DFT results

Within HSE06 on r2SCAN geometries, an In atom (bonded to 5 O; 3.47 Å from the defect) at an O vacancy holding one H (charge +1; as H on metal; the missing O was bonded to 1 In and 2 Zn; nearest metals Zn at 1.8 Å, Zn at 1.9 Å, In at 2.8 Å, Zn at 2.8 Å and Zn at 3.3 Å) in amorphous In-Ga-Zn-O (In:Ga:Zn = 1:1:2) (remark: such values missed their lab check, which had only other elements; a learned potential made the glass) is found to have a ¹¹⁵In nuclear quadrupole coupling constant (C_Q) of 324 MHz.

Within LAK on r2SCAN geometries, an In atom (bonded to 6 O; 3.74 Å from the defect) at an O vacancy (charge +2; the missing O was bonded to 2 In and 2 Zn; nearest metals In at 2.0 Å, Zn at 2.5 Å, In at 2.6 Å, Zn at 3.1 Å and Zn at 3.3 Å) in underdense amorphous InGaZnO₄ of density 5.53 g/cm³ (remark: such values missed their lab check, which had only other elements; a learned potential made the glass; includes a lasting rearrangement of the glass) is found to have a ¹¹⁵In nuclear quadrupole coupling constant (C_Q) of 205 MHz.

An In atom (bonded to 5 O; 2.23 Å from the defect) at an O vacancy (charge +2; the missing O was bonded to 3 In; nearest metals In at 2.2 Å, In at 2.2 Å, In at 2.7 Å, In at 3.4 Å and In at 3.6 Å) in amorphous In-Ga-Zn-O (In:Ga:Zn = 3:1:1) was studied in HSE06 on r2SCAN geometries (remark: such values missed their lab check, which had only other elements; a learned potential made the glass; includes a lasting rearrangement of the glass; the sign means little, as η is near 1), where its ¹¹⁵In nuclear quadrupole coupling constant (C_Q) equals -259 MHz.

An In atom (bonded to 5 O; 3.62 Å from the defect) at an O vacancy holding one H (charge +1; as H on metal; the missing O was bonded to 2 In, 1 Ga and 1 Zn; nearest metals In at 1.8 Å, Zn at 2.2 Å, Ga at 2.2 Å, In at 2.5 Å and Zn at 3.4 Å) in amorphous In-Ga-Zn-O (In:Ga:Zn = 1:3:6) was studied in r2SCAN (remark: such values missed their lab check, which had only other elements; a learned potential made the glass; includes a lasting rearrangement of the glass), where its ¹¹⁵In nuclear quadrupole coupling constant (C_Q) equals 265 MHz and its asymmetry parameter of the nuclear quadrupole interaction equals 0.37.

Within LAK on r2SCAN geometries, an In atom (bonded to 5 O at 2.08 to 2.24 Å) in amorphous-phase In₂O₃ (defect-free, melt-quenched sample 1) (remark: such values missed their lab check, which had only other elements; a learned potential made the glass; the sign means little, as η is near 1) is found to have a ¹¹⁵In nuclear quadrupole coupling constant (C_Q) of -267 MHz.

Within r2SCAN with semicore states, an In atom (bonded to 6 O at 2.06 to 2.58 Å) in amorphous In-Zn mixed oxide with a molar In-to-Zn ratio of 5:1 (defect-free, melt-quenched sample 1) (remark: such values missed their lab check, which had only other elements; a learned potential made the glass) is found to have a ¹¹⁵In nuclear quadrupole coupling constant (C_Q) of -324 MHz.

Within HSE06 on r2SCAN geometries, an In atom (bonded to 6 O at 2.05 to 2.36 Å) in amorphous In-Ga mixed oxide with a molar In-to-Ga ratio of 1:5 (defect-free, melt-quenched sample 1) (remark: such values missed their lab check, which had only other elements; a learned potential made the glass) is found to have a ¹¹⁵In nuclear quadrupole coupling constant (C_Q) of 300 MHz.

An In atom (with a share of the trapped electrons; neighbours O at 2.19, 2.23, 2.35, 2.45 and 2.55 Å; nearest metal Zn at 2.72 Å; 2.04 Å from the defect) at an O vacancy (charge 0; the missing O was bonded to 1 In, 1 Ga and 1 Zn; nearest metals Zn at 1.7 Å, In at 2.0 Å, Ga at 2.6 Å, Zn at 3.2 Å and Ga at 3.6 Å) in amorphous In-Ga-Zn-O (In:Ga:Zn = 1:3:2) was studied in HSE06 on r2SCAN geometries (remark: such values missed their lab check, which had only other elements; a learned potential made the glass), where its ¹¹⁵In nuclear quadrupole coupling constant (C_Q) equals 377 MHz and its asymmetry parameter of the nuclear quadrupole interaction equals 0.30.

Within HSE06 on r2SCAN geometries, an In atom (bonded to 5 O; to 6 O without the defect; 2.23 Å from the defect) at an O vacancy (charge +2; the missing O was bonded to 2 In and 2 Ga; nearest metals In at 2.2 Å, In at 2.5 Å, Ga at 2.5 Å, Ga at 2.6 Å and In at 3.0 Å) in amorphous In-Ga-Zn-O (In:Ga:Zn = 2:1:1) (remark: such values missed their lab check, which had only other elements; a learned potential made the glass; includes a lasting rearrangement of the glass) is found to have a ¹¹⁵In nuclear quadrupole coupling constant (C_Q) of 269 MHz.

Within r2SCAN, an In atom (with a share of the trapped electrons; neighbours O at 2.10, 2.17, 2.20, 2.22 and 2.28 Å; nearest metal In at 2.94 Å; 3.91 Å from the defect) at interstitial H (charge -1; as a hydroxyl; nearest metals In at 2.6 Å, Zn at 2.7 Å, In at 2.7 Å, In at 2.7 Å and Zn at 2.8 Å) in amorphous In-Zn mixed oxide with a molar In-to-Zn ratio of 2:1 (remark: such values missed their lab check, which had only other elements; a learned potential made the glass; it may ionize in a larger cell; metals trap two of the electrons, and in HSE06 such forms are almost never as stable as charge +1; the sign means little, as η is near 1) is found to have a ¹¹⁵In nuclear quadrupole coupling constant (C_Q) of -150 MHz and an asymmetry parameter of the nuclear quadrupole interaction of 0.99.

An In atom (bonded to 6 O; 3.57 Å from the defect) at interstitial H (charge +1; as a hydroxyl; nearest metals In at 2.5 Å, In at 2.6 Å, In at 2.8 Å, Ga at 3.1 Å and In at 3.1 Å) in amorphous In-Ga-Zn-O (In:Ga:Zn = 4:1:1) was studied in HSE06 on r2SCAN geometries (remark: such values missed their lab check, which had only other elements; a learned potential made the glass), where its ¹¹⁵In nuclear quadrupole coupling constant (C_Q) equals 128 MHz.

An In atom (neighbours O at 2.06, 2.09, 2.12, 2.17 and 2.37 Å; nearest metal Zn at 2.86 Å; 3.92 Å from the defect) at an O vacancy (charge +2; the missing O was bonded to 1 In and 2 Ga; nearest metals In at 1.8 Å, Ga at 1.9 Å, Ga at 2.2 Å, Ga at 3.5 Å and Zn at 3.7 Å) in amorphous In-Ga-Zn-O (In:Ga:Zn = 1:2:1) was studied in r2SCAN (remark: such values missed their lab check, which had only other elements; a learned potential made the glass; includes a lasting rearrangement of the glass), where its ¹¹⁵In nuclear quadrupole coupling constant (C_Q) equals 233 MHz and its asymmetry parameter of the nuclear quadrupole interaction equals 0.39.

Within LAK on r2SCAN geometries, an In atom (bonded to 6 O; 2.64 Å from the defect) at interstitial H (charge -1; as a hydroxyl; nearest metals Ga at 2.3 Å, In at 2.6 Å, Ga at 2.7 Å, In at 3.0 Å and Ga at 3.5 Å) in amorphous In-Ga mixed oxide with a molar In-to-Ga ratio of 2:1 (remark: such values missed their lab check, which had only other elements; a learned potential made the glass; it may ionize in a larger cell; metals trap two of the electrons, and in HSE06 such forms are almost never as stable as charge +1; includes a lasting rearrangement of the glass) is found to have a ¹¹⁵In nuclear quadrupole coupling constant (C_Q) of 130 MHz.

An In atom (bonded to 5 O; to 6 O without the defect; 2.62 Å from the defect) at an O vacancy (charge +2; the missing O was bonded to 2 In and 2 Zn; nearest metals Zn at 2.3 Å, In at 2.6 Å, Zn at 2.8 Å, In at 2.8 Å and Ga at 3.1 Å) in amorphous In-Ga-Zn-O (In:Ga:Zn = 5:1:3) was studied in LAK on r2SCAN geometries (remark: such values missed their lab check, which had only other elements; a learned potential made the glass; includes a lasting rearrangement of the glass), where its ¹¹⁵In nuclear quadrupole coupling constant (C_Q) equals 201 MHz.

Within HSE06 on r2SCAN geometries, an In atom (bonded to 4 O; to 5 O without the defect; 2.13 Å from the defect) at an O vacancy (charge +2; the missing O was bonded to 3 In; nearest metals In at 2.1 Å, In at 2.3 Å, In at 2.9 Å, Zn at 2.9 Å and Zn at 3.1 Å) in amorphous In-Zn oxide (In:Zn = 1:5) (remark: such values missed their lab check, which had only other elements; a learned potential made the glass; includes a lasting rearrangement of the glass) is found to have a ¹¹⁵In nuclear quadrupole coupling constant (C_Q) of -296 MHz.

Within LAK on r2SCAN geometries, an In atom (bonded to 5 O; 3.92 Å from the defect) at an O vacancy holding two H (charge 0; as two H on metals; the missing O was bonded to 2 In, 1 Ga and 1 Zn; nearest metals In at 1.8 Å, Ga at 2.1 Å, Zn at 2.4 Å, In at 2.4 Å and In at 3.4 Å) in amorphous In-Ga-Zn-O (In:Ga:Zn = 2:3:1) (remark: such values missed their lab check, which had only other elements; a learned potential made the glass; the sign means little, as η is near 1) is found to have a ¹¹⁵In nuclear quadrupole coupling constant (C_Q) of -130 MHz.

An In atom (bonded to 5 O at 2.04 to 2.28 Å) in amorphous In-Ga-Zn-O (In:Ga:Zn = 2:1:3) (defect-free, melt-quenched sample 1) was studied in r2SCAN (remark: such values missed their lab check, which had only other elements; a learned potential made the glass), where its ¹¹⁵In nuclear quadrupole coupling constant (C_Q) equals -194 MHz and its asymmetry parameter of the nuclear quadrupole interaction equals 0.61.

An In atom (bonded to 5 O at 2.08 to 2.20 Å) in amorphous In-Ga-Zn-O (In:Ga:Zn = 2:1:2) (defect-free, melt-quenched sample 3) was studied in HSE06 on r2SCAN geometries (remark: such values missed their lab check, which had only other elements; a learned potential made the glass), where its ¹¹⁵In nuclear quadrupole coupling constant (C_Q) equals -176 MHz.

An In atom (bonded to 5 O at 2.06 to 2.17 Å) in amorphous In-Ga-Zn-O (In:Ga:Zn = 10:1:1) (defect-free, melt-quenched sample 1) was studied in r2SCAN (remark: such values missed their lab check, which had only other elements; a learned potential made the glass), where its ¹¹⁵In nuclear quadrupole coupling constant (C_Q) equals -150 MHz and its asymmetry parameter of the nuclear quadrupole interaction equals 0.61.

An In atom (bonded to 5 O; to 6 O without the defect; 2.30 Å from the defect) at an O vacancy (charge +2; the missing O was bonded to 4 In; nearest metals In at 2.3 Å, In at 2.3 Å, In at 2.5 Å, In at 3.0 Å and In at 3.2 Å) in amorphous In-Ga mixed oxide with a molar In-to-Ga ratio of 3:1 was studied in LAK on r2SCAN geometries (remark: such values missed their lab check, which had only other elements; a learned potential made the glass; includes a lasting rearrangement of the glass), where its ¹¹⁵In nuclear quadrupole coupling constant (C_Q) equals -105 MHz.

Within r2SCAN, an In atom (bonded to 6 O; 2.66 Å from the defect) at an O vacancy (charge 0; the missing O was bonded to 3 In and 1 Zn; nearest metals Zn at 1.5 Å, In at 2.0 Å, In at 2.4 Å, In at 2.7 Å and In at 3.4 Å) in amorphous In-Ga-Zn-O (In:Ga:Zn = 3:1:2) (remark: such values missed their lab check, which had only other elements; a learned potential made the glass; includes a lasting rearrangement of the glass) is found to have a ¹¹⁵In nuclear quadrupole coupling constant (C_Q) of 107 MHz and an asymmetry parameter of the nuclear quadrupole interaction of 0.77.

Within LAK on r2SCAN geometries, an In atom (bonded to 6 O; 3.61 Å from the defect) at interstitial H (charge -1; as a hydroxyl; nearest metals Ga at 2.5 Å, Zn at 2.6 Å, Zn at 2.6 Å, In at 2.6 Å and Zn at 2.7 Å) in amorphous In-Ga-Zn oxide (In:Ga:Zn = 1:1:4) (remark: such values missed their lab check, which had only other elements; a learned potential made the glass; it may ionize in a larger cell; metals trap two of the electrons, and in HSE06 such forms are almost never as stable as charge +1) is found to have a ¹¹⁵In nuclear quadrupole coupling constant (C_Q) of 246 MHz.

Within HSE06 on r2SCAN geometries, an In atom (bonded to 5 O; to 6 O without the defect; 2.60 Å from the defect) at interstitial H (charge +1; as a hydroxyl; nearest metals Ga at 2.4 Å, In at 2.6 Å, In at 2.6 Å, In at 2.9 Å and In at 3.2 Å) in amorphous In-Ga mixed oxide with a molar In-to-Ga ratio of 1:1 (remark: such values missed their lab check, which had only other elements; a learned potential made the glass) is found to have a ¹¹⁵In nuclear quadrupole coupling constant (C_Q) of 364 MHz.

Within r2SCAN, an In atom (bonded to 6 O; 3.65 Å from the defect) at interstitial H (charge -1; as H on metal; nearest metals In at 1.9 Å, In at 1.9 Å, In at 3.1 Å, Zn at 3.1 Å and Zn at 3.2 Å) in amorphous In-Zn mixed oxide with a molar In-to-Zn ratio of 1:2 (remark: such values missed their lab check, which had only other elements; a learned potential made the glass; usually not the lowest form at this charge; the sign means little, as η is near 1) is found to have a ¹¹⁵In nuclear quadrupole coupling constant (C_Q) of 105 MHz and an asymmetry parameter of the nuclear quadrupole interaction of 0.92.

Within HSE06 on r2SCAN geometries, an In atom (bonded to 6 O; 3.92 Å from the defect) at an O vacancy (charge +2; the missing O was bonded to 1 In and 3 Zn; nearest metals Zn at 2.0 Å, Zn at 2.3 Å, In at 2.6 Å, Zn at 2.7 Å and Zn at 3.3 Å) in amorphous In-Zn oxide (In:Zn = 1:3) (remark: such values missed their lab check, which had only other elements; a learned potential made the glass) is found to have a ¹¹⁵In nuclear quadrupole coupling constant (C_Q) of -130 MHz.